[DFT-r2SCAN] non-crystalline InGaZnO4 formed by cooling at 270 kelvin per picosecond, O atom (bonded to 1 In, 1 Ga and 1 Zn at 1.84 to 2.03 Å), defect-free, quenched sample 8 (remark: such values missed their lab check; a learned potential made the glass): nuclear quadrupole coupling constant C_Q of ¹⁷O = 4.84 MHz, asymmetry parameter of the nuclear quadrupole interaction = 0.15